Calculated properties

compound	space group	case	functional	remark	conduction band minimum below the vacuum level [eV]
Bi2Sb2STe5	No. 6	freestanding sheet, number of layers: 3	HSE06@PBE	doubtful	4.72
KSbSe2 (001) surface	No. 13	film thickness 12.5 Å	PBE	-	3.83
rucklidgeite (Bi2PbTe4)	No. 166	freestanding sheet, number of layers: 2	rev-vdW-DF2	-	4.63
Al4C2Si (11-20) surface	No. 166	film thickness 7.1 Å	PBE	-	3.84